Calculated properties

Crystal	Symmetry	Functional	Conduction-band effective mass [m0]
In2S2Se	R-3m	r²SCAN+rVV10+SOC	0.24
LuMgPO	R-3m	TASK	0.43